## Ba3NiO4 (R-3c), +0.5% biaxial strain in the (0001) plane
PBEsol results
volume per atom: 18 Å³/atom

## Si<sub>3</sub>Ge<sub>4</sub> (C2/m), at 2 GPa
HSE06 results
computed bandgap: 1.1 eV

## Co2Pt2Cu (Imm2)
EAM (force field) results
remark: without LO-TO splitting
highest-frequency Γ mode without LO–TO splitting: 264 cm^-1

## BaGd2Se3 (P-3m1)
PBEsol results
remark: not the ground state
formation energy: -2.0 eV per atom

## SnGe (F-43m)
PET-OMAD-S (machine-learned potential) results
formation energy: 0.0 eV per atom

## NbNi<sub>2</sub>Pt<sub>3</sub>Al<sub>2</sub> (P3m1)
PET-OMat-S (machine-learned potential) results
lowest ω<sub>opt</sub>(Γ) (< 0 if imaginary): 65.27 cm^-1

## K2NiF4-type Sr<sub>2</sub>TiO<sub>4</sub>
PBEsol results
ρ: 5.069 g/cc
average nearest-neighbor distance: 2.100 Å
cell length a: 3.876 Å
unit-cell edge length c: 12.52 Å
avg. NN distance at the Ti site (6 neighbors): 1.953 Å
measured: density = 4.7 g/cm³, a = 3.884, c = 12.6 Å (K2MgF4 type)

## Hf<sub>5</sub>Mn<sub>4</sub>Ru (P4/mmm)
PBEsol+DMFT results
largest screened d-shell local moment in the paramagnetic phase: 0.722 μB
instantaneous d-shell moment (maximum over sites): 2.011 μB
m*/m<sub>band</sub>: 1.544

## CoAu<sub>5</sub> (Cmmm)
LDA results
remark: not the ground state
electronic DOS in a window of about ±0.2 eV centered on the Fermi energy: 1.175 states/eV per atom
degree of spin polarisation around E<sub>F</sub>: -74.55 %
largest atomic spin magnetic moment: 1.643 μB

## TiCu3 (Pm-3m)
r²SCAN results
remark: doubtful
elastic constant C<sub>11</sub>: 135.2 GPa

## MgAu<sub>2</sub>Ga (Fm-3m), +0.8% biaxial strain in the (001) plane
LDA results
electronic DOS in a window of about ±0.2 eV centered on the Fermi energy: 0.299 states/eV per atom
avg. Fermi velocity v<sub>F</sub>: 10.38 10⁵ m/s

## Ag<sub>2</sub>CuPO<sub>4</sub> (P1), +0.8% uniaxial strain along [001]
HSE06 results
electron effective mass m*: 0.64 m₀

## Sc<sub>4</sub>SnC<sub>2</sub>Se (P-6m2)
PET-OMat-S (machine-learned potential) results
formation energy: -0.9 eV per atom

## C<sub>10</sub>H<sub>16</sub>N<sub>4</sub>O<sub>4</sub> (P2<sub>1</sub>/c)
DSH results
computed E<sub>g</sub> (direct): 7.136 eV

## Ta2W3Sn (Cmmm)
LDA results
electronic DOS in a window of about ±0.2 eV centered on the Fermi energy: 0.603 states/eV per atom

## MgAg<sub>2</sub>SiTe<sub>4</sub> (I-42m)
HSE06 results
computed E<sub>g</sub> (direct): 1.427 eV
directionally averaged hole effective mass (harmonic mean): 0.303 m₀